GdNi₄P₂ (space group P4₂/mnm), (100) surface plane, Ni-terminated, with Ni and P beneath and, on the other side, Gd-terminated, with Ni beneath; DFT-r2SCAN; mean surface energy 1.96 J/m²; mean tensile surface stress averaged over directions 1.3 N/m
La₂MgCo (space group C2/m), (100) surface plane, terminated by half a plane of Mg, with Mg beneath; DFT-r2SCAN; work function 3.46 eV
BaLa₂Cr₂TiO₉ (space group Cmmm), (110) surface plane, CrO₂-terminated, with La beneath and, on the other side, BaO-terminated, with CrO₂ beneath; r2SCAN+U; mean surface energy 1.56 J/m²; empty surface states below conduction bottom 0.45 eV; mean tensile surface stress averaged over directions 0.7 N/m
PtP₂S₆ (space group R3); DFT-HSE06; calculated layer band gap 2.15 eV
monoclinic Ga₂O₃, nearest-neighbor Ge_Ga–Zr_Ga pair; PBE0 (remark: at or just beyond a band edge in HSE06); transition level above valence band (+2/0) 4.58 eV; transition level below conduction band (+2/0) 0.32 eV
Sr₂Pd₃P₃ (space group Immm), (116) surface plane, terminated by 2 P, with Pd beneath; DFT-r2SCAN; surface energy 0.79 J/m2
BaYAgSe₃ (space group Cmcm), Fe_Y center; r2SCAN+rVV10 with HSE06 band edges; zero phonon line (electron capture at charge 0) 1.31 eV; relaxation energy (electron capture at charge 0) 0.33 eV; mean phonon energy (electron capture at charge 0) 17 meV; lower bound on the Huang Rhys factor (electron capture at charge 0) 20.2; classical barrier to nonradiative capture (electron capture at charge 0) 0.71 eV; emission peak if radiative (electron capture at charge 0) 0.97 eV
InP, Alᵢ center; r2SCAN+rVV10 with HSE06 band edges; transition level above valence band (+3/+2) 0.71 eV; transition level below conduction band (+3/+2) 0.71 eV; transition level above valence band (+2/+1) 1.10 eV; transition level below conduction band (+2/+1) 0.31 eV; transition level above valence band (+1/0) 1.41 eV; transition level below conduction band (+1/0) 0.01 eV
CaSn₃ (space group Pm3̄m), (110) surface plane, terminated by half a plane of Sn, with CaSn beneath; DFT-r2SCAN; outer atoms move out from slab middle (Sn) -0.24 Å
BaZn2(AsO4)2 (space group P21/c), N on O's site, site 4e at 0.24 0.08 0.82; DFT-HSE06; transition level above valence band (+1/0) 0.88 eV; transition level below conduction band (+1/0) 4.32 eV; transition level above valence band (0/-1) 2.83 eV; transition level below conduction band (0/-1) 2.37 eV
Co3InSnS2 (space group R-3m), N on S's site, in the growth that favours it most; r2SCAN with HSE06 band edges; formation energy with Fermi level in mid gap 1.85 eV
CaZnF4 (space group I41/a), (112) surface, ending in F over 2 F; DFT-r2SCAN; outer atoms move out from slab middle (F) 0.05 Å